Calculated properties

pristine ruthenium (0001) substrate, C atom (in CH3N; bonded to 3 H and N) of the adsorbed product of the step NMe2* → NMe* + CH3* (earlier: NMe2 is adsorbed alone), adsorbed at an areal density of 0.99/nm² by r²SCAN on r²SCAN+rVV10 geometries (remark: the product may have lower forms) -> ground-state Bader charge of C 0.32 e, atoms-in-molecules (AIM) charge on C with the core vacancy present and its charge counted -0.76 e, gain in QTAIM electron population of the adsorbate due to the core hole (exaggerates the charge transfer) 0.59
dried amorphous SiO2 surface with strained, exposed Si and a free OH density of 1.4 nm⁻², C atom (in C3H7Cl2Si; bonded to 2 H and 2 C) of reacted Si(nPr)Cl3 (split into C3H7Cl2Si (on O) and Cl (on Si)), adsorbed at an areal density of 0.69/nm² by r²SCAN on r²SCAN+rVV10 geometries (remark: one small patch, and a learned potential made the glass; the surface is metastable, as it has a lower form; other products may be lower) -> ground-state Bader charge of C 0.07 e, atoms-in-molecules (AIM) charge on C with the core vacancy present and its charge counted -1.06 e, gain in QTAIM electron population of the adsorbate due to the core hole (exaggerates the charge transfer) 0.08
bare α-Al2O3 (0001) substrate, C atom (bonded to O and Co; one of 2 alike) of intact adsorbed CoCp(CO)2, adsorbed at an areal density of 0.73/nm² by r²SCAN on r²SCAN+rVV10 geometries (remark: less sure, as electrons probably drifted into a level that the hole pulls down) -> atoms-in-molecules (AIM) charge on C with the core vacancy present and its charge counted 0.35 e, gain in QTAIM electron population of the adsorbate due to the core hole (exaggerates the charge transfer) 0.14
hydroxylated monoclinic HfO2(-111), with 2.3 terminal OH and 2.3 bridging OH per nm², C atom (in C6H15O3Si; bonded to 2 H, O and C; one of 3 alike) of the adsorbed product of the step O-H* + Si(OEt)4 → O-Si(OEt)3* + EtOH, coverage 0.76 per nm² by r²SCAN on r²SCAN+rVV10 geometries (remark: the product may have lower forms) -> ground-state Bader charge of C 0.51 e, atoms-in-molecules (AIM) charge on C with the core vacancy present and its charge counted -0.58 e, gain in QTAIM electron population of the adsorbate due to the core hole (exaggerates the charge transfer) 0.15, spread of initial-state C 1s binding-energy shifts over like sites (maximum minus minimum) 0.33 eV